With MPB, on r²SCAN with the gap of HSE06, we obtain for Ca2NbO4 (space group Pbam) a short-wavelength limit of anomalous group-velocity dispersion in a waveguide of 991 nm.

With MPB, on r²SCAN with the gap of HSE06, we obtain for Ba8Zr3Sb4O24 (space group I4/mmm, no. 139) a short-wavelength limit of anomalous group-velocity dispersion in a waveguide of 567 nm.

With MPB, on r²SCAN with the gap of HSE06, we obtain for Ba3TiO5 (space group I4/mcm, no. 140) a short-wavelength limit of anomalous group-velocity dispersion in a waveguide of 626 nm.

Calculations on cubic Lu2O3 (gap: G0W0) with MPB, on r²SCAN with the gap of G₀W₀@r²SCAN yield a short-wavelength limit of anomalous group-velocity dispersion in a waveguide of 534 nm.

With MPB, on r²SCAN with the gap of HSE06, we obtain for BaLu2Te4 (space group Pnma) (remark: the shortest wavelength that was tried) a short-wavelength limit of anomalous group-velocity dispersion in a waveguide of 983 nm.

With MPB, on r²SCAN with the gap of HSE06, we obtain for Al4SiC4 (space group Pnma, no. 62) (remark: the shortest wavelength that was tried) a short-wavelength limit of anomalous group-velocity dispersion in a waveguide of 676 nm.

Calculations on KCa2Nb3O10 (space group P21/m, no. 11) with MPB, on r²SCAN with the gap of HSE06 yield a short-wavelength limit of anomalous group-velocity dispersion in a waveguide of 633 nm.

Calculations on MgSn2O5 (space group Cmcm, no. 63) with MPB, on r²SCAN with the gap of HSE06 yield a short-wavelength limit of anomalous group-velocity dispersion in a waveguide of 682 nm.

With MPB, on r²SCAN with the gap of HSE06, we obtain for γ-Sr3WO6 a short-wavelength limit of anomalous group-velocity dispersion in a waveguide of 655 nm.

With MPB, on r²SCAN with the gap of HSE06, we obtain for GaSiO3 (space group P-31m, no. 162) a short-wavelength limit of anomalous group-velocity dispersion in a waveguide of 683 nm.

With MPB, on r²SCAN+rVV10 with the gap of HSE06, we obtain for wurtzite-stannite Cu2ZnGeS4 a short-wavelength limit of anomalous group-velocity dispersion in a waveguide of 857 nm.

With MPB, on r²SCAN with the gap of HSE06, we obtain for Y3InO6 (space group R-3, no. 148) a short-wavelength limit of anomalous group-velocity dispersion in a waveguide of 596 nm.

Calculations on KCdGeAs2 (space group P-1, no. 2) with MPB, on r²SCAN+rVV10 with the gap of HSE06 (remark: the shortest wavelength that was tried) yield a short-wavelength limit of anomalous group-velocity dispersion in a waveguide of 1039 nm.

With MPB, on r²SCAN with the gap of HSE06, we obtain for Sr2CaTi3O9 (space group P4/mmm) a short-wavelength limit of anomalous group-velocity dispersion in a waveguide of 688 nm.

With MPB, on r²SCAN with the gap of HSE06, we obtain for PbTi2SnO6 (space group Amm2, no. 38) a short-wavelength limit of anomalous group-velocity dispersion in a waveguide of 663 nm.

With MPB, on r²SCAN+rVV10 with the gap of HSE06, we obtain for rhombohedral Bi2Te3 (space group R-3m, no. 166) (remark: the shortest wavelength that was tried) a short-wavelength limit of anomalous group-velocity dispersion in a waveguide of 1610 nm.